DFT results

With TM, we obtain for Ti2Ru3Ga (space group P-3m1) a near-Fermi-level density of states (DOS, window half-width ≈ 0.4 eV) of 0.580 states/eV per atom.
With r²SCAN, we obtain for the (001) surface of RbKS (space group Pnma) (9.4 Å thick film) a computed electronic band gap of 2.17 eV.
With MS1, we obtain for a neutral N interstitial in Ta3W (space group P4/mmm) (32-atom cell, W-rich) (remark: doubtful: it includes the strain energy of another functional's geometry) a formation energy of -1.73 eV.
With r2SCANh, we obtain for silicon on the oxygen site in antifluorite lithium oxide (1 out of 16) a computed electronic gap between occupied and empty levels of 0.000 eV, a cell spin magnetic moment of 2 μB and a maximum local spin moment of 0.520 μB.
Calculations on Ga substituting for In in Mn3Pd4In (space group I4/mmm) (1 in 4) with r²SCAN yield a substitution energy of -0.14 eV.
With HSE, we obtain for the neutral lithium interstitial in Si5C3 (space group P3m1) (32 atoms/cell) a near-Fermi-level density of states (DOS, window half-width ≈ 0.4 eV) of 0.097 states/eV per atom.
With MACE-MPA-0 (machine-learned potential), we obtain for iron on the cobalt site in NbVCo2 (space group P4/mmm) (1 out of 16) a substitution energy of -0.03 eV.
With HSE, we obtain for the (11-20) surface of Pb3SnO6 (space group R-3) (8.9 Å thick film) (remark: doubtful: the cells may differ in a second way, such as a distortion that only some of them made, so their differences needn't come from the stated change) an E_surf of 0.70 J/m².
With PBEsol+DMFT, we obtain for tin on the iodine site (site 3 of 4) in BaPdI4O12 (space group P1) (doped with 25% tin) a maximum long-time d-shell magnetic moment in the paramagnetic phase of 0.942 μB and a largest unscreened (instantaneous) d-shell local moment of 1.263 μB.
With AM05, we obtain for a neutral missing antimony atom in GaB4P4Sb (space group I-4) (40 atoms/cell) (remark: doubtful: the moment doesn't fit the electron count, so bands are partly filled on this k-mesh) a cell spin magnetic moment of 0.526 μB and a maximum local spin moment of 0.039 μB.
Calculations on La2Pd4Ga3Al (space group C222) with optB88-vdW yield a near-Fermi-level density of states (DOS, window half-width ≈ 0.4 eV) of 0.655 states/eV per atom.
With r²SCAN, we obtain for W substituting for Ti in Ti6N (space group C2/m) (1 in 24) a substitution energy of 0.78 eV.
With GGA-PBEsol, we obtain for gold on the ruthenium site (8-fold site) in Y3Ru3Zn8 (space group C2/m) (1 out of 6) a unit cell dimension a of 13.12 Å, a b lattice parameter of 8.912 Å, a c lattice constant of 4.301 Å, a mean distance between the dopant and its 8 nearest neighbours of 2.631 Å and a relative change in mean atomic volume of 1.047 %.
Calculations on the (10-10) surface of La3ZnAl3Si2 (space group P-62m) (12.5 Å thick film) with r2SCAN+SOC (remark: doubtful: it includes the strain energy of another functional's geometry) yield an E_surf of 1.00 J/m².
Calculations on Co2Al3 (space group I4/mmm) with mBEEF yield a near-Fermi-level density of states (DOS, window half-width ≈ 0.4 eV) of 0.265 states/eV per atom, a spin polarization near EF of 46.29 % and a maximum local spin moment of 0.751 μB.
With HSE, we obtain for the (010) surface of Hf2CoSi2 (space group C2/m) (5.8 Å thick film) (remark: doubtful: it includes the strain energy of another functional's geometry) an E_surf of 2.70 J/m².